DFT results

r²SCAN on HSE06 geometries gives Cd_Ga-Zn_Ga in hexagonal GaN (charge -1, spin 1/2, about C1 symmetry, nucleus: Ga with 4 N at 1.92 to 1.95 Å, 1.92 Å from the atom with the most spin) a ⁶⁹Ga quadrupolar coupling constant CQ of 5.03 MHz and a spin density integrated over the atom's Voronoi cell of -0.003 electrons.